Calculations on CdGa2O4 (Imma) with r²SCAN yield an energy of formation of -1.75 eV per atom. In experiments on CdGa2O4 (Fd-3m), the formation enthalpy is -1355 kJ/mol (298 K).
Calculations on La5AgS8 (I-4) with PBEsol yield an energy of formation of -2.00 eV per atom.